First-principles data

HSE06@PBE gives the (0 0 1) surface of B1 lead monoselenide (9.2 Å slab) an ionization potential of 4.8 eV. HSEsol gives the (1 0 0) surface of AuPS4 in I-4 (9.8 Å slab) an ionization potential of 6.6 eV. PBEsol gives the (11-20) surface of AuInTe2 in P3m1 (9.1 Å slab) an ionization potential of 5.1 eV. RPBE gives the (11-20) surface of BaO2Zr in R3m (5.6 Å slab) an ionization potential of 2.0 eV. WC gives the (100) surface of LiSiNO in Pca21 (10.4 Å film) an ionization potential of 6.0 eV. HSE06@PBE predicts that a two-dimensional structure of HfPtS4 in P2/m (3L) has an ionization potential of 6.4 eV. revPBE predicts that a (100)-oriented film of GeTe (germanium(II) telluride) (with a thickness of about 12 Å) has an ionization potential of 4.2 eV. LDA gives a two-dimensional structure of WS2 (tungsten(IV) sulfide) an ionization potential of 5.9 eV. PBE gives the (1 0 0) surface of Al2AsInP2 in Imm2 (6.0 Å slab) an ionization potential of 5.5 eV. PBEsol gives the (100) surface of MgZn2O3 in C2 (14.5 Å film) an ionization potential of 5.6 eV. rev-vdW-DF2 predicts that a two-dimensional structure of MoSeTe in P63mc (2L) (remark: doubtful) has an ionization potential of 5.7 eV. PBEsol predicts that the (0 0 1) surface of Ba2O3Zn in C2/c (18.7 Å slab) has an ionization potential of 4.2 eV. r2SCAN+D3(BJ) gives the (11-20) surface of wurtzite indium monoantimonide (9.2 Å slab) an ionization potential of 5.0 eV. When InSb (F-43m) is measured, the ionisation energy is 4.77 eV (photothreshold). WC gives the (110) surface of zinc-blende GaN in F-43m (11.3 Å film) an ionization potential of 5.8 eV. As measured, GaN (P63mc) has an ionisation energy of 7.5 eV (p-type; sum of electron affinity and band gap). PBEsol gives the (1 1 0) surface of CdPb4Te5 in I4/m (14.2 Å slab) an ionization potential of 4.5 eV. PBEsol gives the (1 0 0) surface of Si2Sn in I-4m2 (H-passivated thin film, t = 4.1 Å) an ionization potential of 4.8 eV. r2SCAN predicts that the (11-20) surface of MgO2Zn in R3m (9.8 Å slab) has an ionization potential of 5.8 eV. r2SCAN+rVV10 gives a two-dimensional structure of SnF4 (stannic fluoride) in I4/mmm (3L) an ionization potential of 11.3 eV. HSEsol gives the (0 0 1) surface of HfTiO4 (hafnium titanate) in P2/c (7.7 Å slab) an ionization potential of 7.1 eV. RPBE gives a two-dimensional structure of PtSe6SnZr an ionization potential of 5.5 eV. PBEsol+D3(BJ) predicts that the (1 1 0) surface of cubic tripotassium antimonide (17.4 Å slab) has an ionization potential of 2.7 eV. As measured, K3Sb (phase not stated) has an ionisation energy of 2.6 eV (film, effective photoemission threshold of photocathode). optB86b-vdW gives a two-dimensional structure of β-gallium monoselenide in P63/mmc (1 ML) an ionization potential of 5.9 eV. In experiments on GaSe (phase not stated), the ionisation energy is 5.4 eV. PBEsol gives the (0001) surface of alpha-quartz SiO2 in P3121 (7.3 Å film) an ionization potential of 8.5 eV. In the lab, SiO2 (amorphous) shows an ionisation energy of 9.4 eV. PBE predicts that the (1 0 0) surface of C2GeSi3 in Imm2 (9.4 Å slab) has an ionization potential of 5.4 eV.